First-principles data

aqueous conversion of [In(C3H4N2)(OH)(H2O)4]²⁺ (octahedral, singlet, ligand bound by 1 ring N, protonated at ring N) to [In(C3H4N2)(OH)(H2O)5]²⁺ (pentagonal bipyramidal, singlet, ligand bound by 1 ring N, protonated at ring N), balanced by liquid water; ligand, in any protonation state: imidazole; LC-ωPBE-D3(BJ)/SMD//B3LYP-D4 with no outer waters (remark: not checked against measurements); Gibbs energy change under standard-state conditions at 25 °C 22.3 kJ mol⁻¹
bare (001)-oriented monoclinic WO3 surface, ordered monolayer of the carboxylic acid C5H10O2 (R-COOH → RCOO* + H*, R = butyl, H* on a surface anion), 3.69 molecules per nm², 2 per cell; rev-vdW-DF2 (remark: this kind of calculation missed its lab check; such tilts were far too large; protons moved, so the layer isn't quite the equation's product); average chain tilt angle with respect to the surface normal 41.5 deg
the gas-phase ligand exchange AlCl3 + Al(N(CH3)2)3 → Al(N(CH3)2)Cl2 + Al(N(CH3)2)2Cl; PBE0-D3(BJ)//ωB97X-D3(BJ) (remark: not checked against measurements); 298 K reaction enthalpy -31.8 kJ mol⁻¹
ZrO2:Ti (12.5 cat%) in the monoclinic P21/c phase, clamped to the polar phase's (111) plane at +2% biaxial strain, in its own lowest orientation, one quasi-random Zr28Ti4O64 cell; r²SCAN+rVV10; mean net Bader charge of Ti 2.35 e; mean net Bader charge of Zr 2.68 e; mean net Bader charge of O -1.32 e